According to PBEsol (partly with r2SCAN force constants) + T-matrix and Boltzmann transport, a substitutional O atom (O_Si) in Si (q = -1, S = 1/2, O displaced into an interstitial-vacancy-like configuration, defect density 1e20 cm⁻³, without electron-phonon scattering) (remark: the same calculation in r2SCAN missed its lab check on dopants that give free carriers; leaves out scattering by the defect's spin or reorientation; from a small supercell, whose images affect the defect strongly; rough, as an atom is too loosely held to be harmonic; sensitive to a small gap between the defect's levels) has a mean phonon-defect scattering rate (1 THz) of 0.97 ns⁻¹, a mean phonon-defect scattering rate (1.5 THz) of 8.6 ns⁻¹, a mean phonon-defect scattering rate (2 THz) of 110 ns⁻¹, a mean phonon-defect scattering rate (3 THz) of 170 ns⁻¹, a mean phonon-defect scattering rate (4 THz) of 120 ns⁻¹ and a mean phonon-defect scattering rate (6 THz) of 140 ns⁻¹.

At the DFT-HSE06 level, C at an interstitial site (Cᵢ) in alpha-Al₂O₃ in No. 167 (charge +3, spin 1/2, about C1 symmetry, nucleus: O with 1 C at 1.38 Å and 3 Al at 1.98 to 2.17 Å, 1.38 Å from the atom with the most spin) (remark: a lower, rearranged state exists) shows an isotropic ¹⁷O hyperfine coupling a of -21.1 MHz, an axial ¹⁷O hyperfine coupling b (A∥ = a + 2b) of -12.4 MHz, a quadrupole coupling eQVzz/h of ¹⁷O of -7.86 MHz, a field-gradient asymmetry η of 0.21, a net spin on the atom (in its Voronoi cell) of 0.061 electrons and a net s spin on the atom (in its PAW sphere) of 0.002 electrons.

According to DFT-PBEsol, a coherent rutile TiO₂/ZrO₂ multilayer with periodic (001) stacking (5 and 1 cation planes in turn, stress-free, space group Cmcm, the ideal rutile cell's axes a ≤ b, single domain at 0 K and fixed strain) (remark: the same calculation in r2SCAN+rVV10 missed its lab check; the rutile cell can't hold a distortion that may lower it; undoped rutile TiO2 comes out much too soft) has a permittivity between fields of ±1 MV/cm (normal to the layers) of 282, a polarization induced by 1 MV/cm (normal to the layers) of 24.90 μC/cm² and an energy density stored at 1 MV/cm (normal to the layers) of 8.33 J/cm³.

According to r2SCAN+rVV10//rev-vdW-DF2, H adsorbed on the Al/Ni-terminated (110) surface of NiAl with 7.5 preadsorbed Cl atoms per nm² (lateral cell area: 0.94 nm²) (remark: the same calculation in rev-vdW-DF2 missed its lab check on clean surfaces) has a formation energy (against H2(g)) of -0.45 eV and a change in adsorption energy from the clean surface (positive if weaker) of 0.00 eV.

According to ωB97M-V//r2SCAN+rVV10, the reaction O-H* + GaMe3 → O-GaMe2* + CH4 (first ligand exchange) on hydroxylated monoclinic ZrO₂(1̄11) with 4.5×10¹⁴ cm⁻² bridging OH groups (lateral cell area of 1.33 nm²) (remark: not checked against measurements) has an adsorption energy before reaction (negative if bound) of -1.37 eV, a reaction energy (from the separated reactants to the separated products) of -0.99 eV, a reaction energy (from the separated reactants to the separated products, at the best site found) of -1.90 eV, a reaction energy (from the separated reactants to the adsorbed products, before desorption) of -1.24 eV and a desorption energy of the gaseous product of 0.26 eV.

According to CCSD(T)//ωB97X-D3(BJ), the gas-phase dissociative electron attachment e⁻ + HfEt(NMe2) → Hf(NMe2) + C2H5⁻ (remark: not checked against measurements; the spin-orbit correction may lower a closed shell slightly too much) has a thermochemical threshold energy at 0 K of 3.08 eV.

According to DFT-HSE06, the F-N pair (F_C–Nᵢ) in 4H-SiC (4H polytype, charge +1, spin 1/2, on the hexagonal site of C, about Cs symmetry, nucleus: Si with 1 N at 1.78 Å and 3 C at 1.86 to 1.87 Å, 1.78 Å from the atom with the most spin) (remark: a lower, rearranged state exists; the isotropic part lacks core polarization) has an isotropic ²⁹Si hyperfine coupling a of 22.2 MHz and an axial ²⁹Si hyperfine coupling b (A∥ = a + 2b) of 0.25 MHz.

According to CCSD(T)//PBE0-D3(BJ), the gas-phase reaction Mo(CO)5(NCMe) → Mo(CO)4(NCMe) + CO (NCMe: acetonitrile) has a bond dissociation enthalpy at 298 K of 147.3 kJ/mol.